HfTa2MoC4 in I-4m2, Sn_Ta (site 1 of 2), 6.25% Sn doping by DFT (r2SCAN) → mean density of states in a window of roughly ±0.4 eV centred on E_F 0.335 states/eV per atom
BaPd4B in Pnma by hybrid DFT (HSE06) → mean density of states in a window of roughly ±0.4 eV centred on E_F 0.230 states/eV per atom